Simulation summary

Ag2ScSn3Se6 (C2/m) by r²SCAN => real part of the dielectric constant at a wavelength of 633 nm 17, imaginary part of the relative permittivity at 633 nm 9.4
tetragonal MgYLa₄ (P4/mmm, no. 123) by r²SCAN => real part of the dielectric constant at a wavelength of 633 nm -8.9, imaginary part of the relative permittivity at 633 nm 21
monoclinic Al₈Ni₃Y₃ (C2/m, no. 12) by r²SCAN => real part of the dielectric constant at a wavelength of 633 nm -0.47, imaginary part of the relative permittivity at 633 nm 21
trigonal Zn₂Au₄Ca₂Ba₃ (P3̄m1, no. 164) by r²SCAN => real part of the dielectric constant at a wavelength of 633 nm -11, imaginary part of the relative permittivity at 633 nm 11